r2SCAN+rVV10 predicts that RbZnAuS2 (#67) has a cell volume per atom of 24.4 Å^3/atom. r²SCAN predicts that MgCdS2 (#115) has an electric field gradient Vzz at S of -3.07 ×10²¹ V/m², an asymmetry parameter of the electric field gradient at S of 0.82, a S quadrupolar coupling magnitude of 5.16 MHz and a highest S NQR frequency of 2.85 MHz. r²SCAN predicts that MgCuAu6 (#123) has a 3d-projected local density of states at the Fermi level per eV per copper atom of 0.071 and a 5d-projected local density of states at the Fermi level per eV per gold atom of 0.097. r²SCAN predicts that NiCr11S16 (#2) has a modulus of elasticity in shear of 47.8 GPa, a Young modulus of 120 GPa, a Poisson ratio of 0.25, a ρ_calc of 4.04 g/cc, a bulk modulus under hydrostatic loading of 80.0 GPa and a universal elastic anisotropy (AU) of 0.31. r2SCAN+U gives FeRhO4 (#14) an electron occupation of the 3d subshell per iron atom of 5.6, an occupied Fe 3d band center relative to the Fermi level of -6.30 eV, an electron occupation of the 4d subshell per rhodium atom of 6.8, an occupied Rh 4d band center relative to the Fermi level of -3.82 eV, an electron occupation of the 2p subshell per oxygen atom of 4.9 and an occupied O 2p band center relative to the Fermi level of -3.65 eV. r²SCAN gives CsRb2VO4 (#31) a cell volume per atom of 23.2 Å^3/atom. r²SCAN predicts that EuCrO4(OH) (#14) has an electron occupation of the 5d subshell per europium atom of 1.1, a europium 5d band centre (filled states only, valence band top at zero) of -2.92 eV, an electron occupation of the 4f subshell per europium atom of 6.1, a europium 4f band centre (filled states only, valence band top at zero) of -0.84 eV, an electron occupation of the 3d subshell per chromium atom of 3.9 and a chromium 3d band centre (filled states only, valence band top at zero) of -3.79 eV. r²SCAN gives Ti3NbGe2C2 (#156) a R at λ = 450 nm of 48 %, a R at λ = 550 nm of 45 %, a R at λ = 633 nm of 49 % and a R at λ = 650 nm of 49 %. r2SCAN+rVV10 gives La7GeBi2N2 (#139) (remark: metallic, and in good metals electrons carry most of the heat) a Pugh ratio (K/G) of 1.94, a longitudinal sound velocity of 3.84 km/s, a sound velocity vT (shear mode) of 2.12 km/s, an average speed of sound of 2.37 km/s, a ΘD of 233 K and a minimal lattice thermal conductivity (k_min) of 0.49 W/(m·K). r²SCAN predicts that Na4NiMn3S8 (R-3m) has a density of electronic states at εF of 0.26 per eV per atom. r2SCAN+rVV10 predicts that C2H14N6O6P2Zn (#43) has a Pugh ratio (K/G) of 3.06, a longitudinal sound velocity of 4.89 km/s, a sound velocity vT (shear mode) of 2.33 km/s, an average speed of sound of 2.62 km/s, a ΘD of 363 K and a minimal lattice thermal conductivity (k_min) of 1.1 W/(m·K). r2SCAN+rVV10 shifted to the HSE06 gap gives RbCeSe2 (#166) a threshold energy for direct absorption of 1 per micrometer of 3.18 eV, a calculated onset–gap separation (E_onset − E_gap) of 0.15 eV, a threshold energy for direct absorption of 10 per micrometer of 5.05 eV, a direct-transition absorption coefficient α(589 nm) of 0.00 per μm and a theoretical maximum power conversion efficiency of a 0.5 μm thick solar cell from direct absorption of 2.2 %.